Computed values

orthorhombic magnesium germanium nitride (Pna2_1, No. 33), (100) slab, slab thickness = 5.5 Å by AM05 (remark: doubtful: it includes the strain energy of another functional's geometry) => γ_surf 1.66 J m-2
rock-salt nickel oxide, (001) slab, slab thickness = 12.3 Å by PBEsol+U (remark: doubtful: it includes the strain energy of another functional's geometry) => γ_surf 0.11 J m-2
ordered MgS0.6Te0.4 (I-4m2, No. 119), (100) slab, slab thickness = 6.4 Å by PBE => γ_surf 0.44 J m-2
cubic rubidium selenide, (111) slab, slab thickness = 13.8 Å by PBE => γ_surf 0.14 J m-2
orthorhombic nickel monosilicide (Pnma, No. 62), (001) slab, slab thickness = 8.4 Å by PBE => γ_surf 1.88 J m-2
Y2AlSi2 (Immm), (100) surface, 12.2 Å film by PET-OMAD-S (machine-learned potential) => γ_surf 1.40 J m-2
Pb7La3 (Cmmm, No. 65), (010) slab, slab thickness = 13.0 Å by LDA => γ_surf 0.79 J m-2
wolframite-type MgWO4 (P2/c), (001) surface, 7.5 Å film by PET-OMAD-S (machine-learned potential) => γ_surf 1.30 J m-2
CoRh (R-3m, No. 166), (10-10) slab, slab thickness = 6.1 Å by PBEsol (remark: doubtful: it includes the strain energy of another functional's geometry) => γ_surf 2.60 J m-2
MgBa2 (I4/mcm, No. 140), (101) slab, slab thickness = 8.4 Å by PBEsol => γ_surf 0.37 J m-2
In3PAsSb (Imm2, No. 44), (100) slab, slab thickness = 4.4 Å by LAK (remark: doubtful: it includes the strain energy of another functional's geometry) => γ_surf 0.43 J m-2
GaInAsSb (P3m1), (11-20) surface, 4.4 Å film by PBE => γ_surf 0.32 J m-2